First-principles data

Q: What does DFT-r2SCAN give for Sc4Sb2AsTe (Cmmm) (remark: without LO-TO splitting)?
A: The highest zone-center phonon is 255 cm⁻¹.

Task: estimate the rVV10 result for lead(IV) chloride (I-42m, tetragonal) (1.5 GPa) (remark: without LO-TO splitting).
Answer: highest zone-center phonon 313 cm⁻¹

Q: What does DFT-r2SCAN give for Sr2LuPO6 (Fm-3m) (remark: without LO-TO splitting)?
A: The highest zone-center phonon is 845 cm⁻¹.

Task: estimate the DFT-PBEsol result for Cs2ScO6Cl (Fm-3m, cubic) (remark: without LO-TO splitting).
Answer: highest zone-center phonon 411 cm⁻¹